## CsMgZn3P3 in Pmm2
r²SCAN results
hole effective mass (harmonic mean over directions): 0.450 m_e

## hexagonal As2CuY2 in P63/mmc, (11-20) surface plane, 8.1 Å thick film
PBEsol results
near-Fermi-level density of states (DOS, window half-width ≈ 0.2 eV): 0.569 states/eV per atom

## monoclinic CuHf3Zn8 in Cm, V_Zn⁰ (site 2 of 4), simulation box of 36 atoms
HSE06 results
near-Fermi-level density of states (DOS, window half-width ≈ 0.4 eV): 0.511 states/eV per atom

## monoclinic GeO8Ti3 in P2/m
r²SCAN results
cell parameter a: 4.560 angstrom
length of lattice vector b: 2.935 angstrom
c: 9.134 angstrom
conventional-cell β: 90.26 °

## Y2Rh2Au in P4/mbm, (100) surface, 3.6 Å film
r²SCAN results
remark: doubtful
near-Fermi-level density of states (DOS, window half-width ≈ 0.2 eV): 0.616 states/eV per atom

## cubic B12Pu in Fm-3m, (001) surface plane, 11.1 Å thick film
HSE06 results
vacuum work function: 5.19 eV

## rhombohedral Al7As6P in R3m, V_As⁰ (site 4 of 6), 42 atoms per supercell, pure elements as reference
r²SCAN results
defect formation energy: 4.59 eV

## rhombohedral BaGeRhSr in R3m
PET-MAD-S 1.6 (machine-learned potential) results
formation energy: -0.59 eV atom⁻¹

## tetragonal Al3Nb5 in I4/mcm, (101) surface plane, 6.8 Å thick film
r²SCAN results
vacuum work function: 4.35 eV

## orthorhombic AgAuGaY in Imm2
HSE06 results
near-Fermi-level density of states (DOS, window half-width ≈ 0.4 eV): 0.295 states/eV per atom

## cubic Bi2Pd in Fm-3m, Pd_Bi⁰, simulation box of 24 atoms
HSE06 results
near-Fermi-level density of states (DOS, window half-width ≈ 0.4 eV): 0.399 states/eV per atom

## trigonal F6KLiRh in P312, (11-20) surface plane, 7.8 Å thick film
GAM results
remark: doubtful: it includes the strain energy of another functional's geometry
γ_surf: 0.72 J m⁻²